Simulation summary

## La2UN2 [P-3m1]
hybrid DFT (HSE06) results
computed bandgap: 0.00 eV